Q: What does r2SCAN+rVV10 with HSE06 band edges give for TiSb2(110) [I4/mcm]/NdNbO4(010) [C2/c] (remark: this method failed a lab check: a barrier's change between two metals on one substrate; 4f levels left out)?
A: The electron Schottky barrier is 1.09 eV and the hole Schottky barrier is 4.09 eV.

Task: estimate the r2SCAN+rVV10 with HSE06 band edges result for ScAs(100) [Fm-3m]/ZrGeTe4(010) [Cmc2_1] (remark: this method failed a lab check: a barrier's change between two metals on one substrate).
Answer: electron Schottky barrier 0.14 eV and hole Schottky barrier 0.49 eV

Q: What does r2SCAN with HSE06 band edges give for Cd2SeTe(110) contacted by Os (remark: this method failed a lab check: a barrier's change between two contacts on one III–V crystal; this method failed a lab check: a barrier's change between two nitrides or other such compounds on Si or Ge)?
A: The electron Schottky barrier is -0.29 eV and the hole Schottky barrier is 1.38 eV.

Q: What does r2SCAN+rVV10 with HSE06 band edges give for TaC(100) [Fm-3m]/MoTe2(0001) [P6_3/mmc] (remark: this method failed a lab check: a barrier's change between two metals on one substrate)?
A: The electron Schottky barrier is 0.24 eV and the hole Schottky barrier is 0.97 eV.

Q: What does r2SCAN+rVV10 with HSE06 band edges give for MgB2(10-10) [P6/mmm]/LiC(101) [Immm] (remark: this method failed a lab check: a barrier's change between two metals on one substrate)?
A: The electron Schottky barrier is 0.64 eV and the hole Schottky barrier is 4.00 eV.

Task: estimate the r2SCAN+rVV10 with HSE06 band edges result for V2C(010) [Pbcn]/MgAl2Se4(0001) [R-3m] (remark: this method failed a lab check: a barrier's change between two metals on one substrate).
Answer: electron Schottky barrier -0.22 eV and hole Schottky barrier 2.18 eV

Q: What does r2SCAN+rVV10 with HSE06 band edges give for TiSb2(112) [I4/mcm]/CaSc2O4(100) [Pnma] (remark: this method failed a lab check: a barrier's change between two metals on one substrate)?
A: The electron Schottky barrier is 2.11 eV and the hole Schottky barrier is 3.09 eV.

Q: What does r2SCAN with HSE06 band edges give for c-BN(110) contacted by Cr (remark: this method failed its lab check)?
A: The electron Schottky barrier is 2.92 eV and the hole Schottky barrier is 2.86 eV.

Task: estimate the r2SCAN+rVV10 with HSE06 band edges result for VH2(110) [Fm-3m]/Ag2O3(010) [Fdd2] (remark: this method failed a lab check: a barrier's change between two metals on one substrate).
Answer: electron Schottky barrier 0.36 eV and hole Schottky barrier 1.34 eV

Q: What does r2SCAN with HSE06 band edges give for AlN(000-1) contacted by YIr2 (remark: this method failed its lab check)?
A: The electron Schottky barrier is 1.99 eV and the hole Schottky barrier is 3.61 eV.

Task: estimate the r2SCAN+rVV10 with HSE06 band edges result for NiAl(110) [Pm-3m]/ScNiSb(110) [F-43m] (remark: this method failed a lab check: a barrier's change between two metals on one substrate).
Answer: electron Schottky barrier 0.20 eV and hole Schottky barrier 0.16 eV

Q: What does r2SCAN+rVV10 with HSE06 band edges give for Hf2Te(001) [C2/m]/AuI(001) [P4_2/ncm] (remark: this method failed a lab check: a barrier's change between two metals on one substrate)?
A: The electron Schottky barrier is 1.48 eV and the hole Schottky barrier is 0.62 eV.